PBEsol ΔSCF on r2SCAN+rVV10 geometries run on F-terminated amorphous HfO2 (6.7 F nm⁻²), surface Hf atom (bonded to 3 O and 3 F, and to F of the adsorbate; 2.7 Å below the adsorbate-free surface's top heavy atom) beside intact adsorbed HF, adsorbed at an areal density of 0.84/nm² (remark: its lab check passed, but had no case like this; one small patch, and a learned potential made the glass; the surface is metastable, as it has a lower form; its calibration, in a metal, may not carry over; at best metastable, as a reacted form is lower; a bond of the surface opens; less sure for a transition metal in a compound) finished: core-level Hf 4f7/2 binding energy (from the vacuum level of the adsorbate-free surface, calibrated to one measured line) = 22.31 eV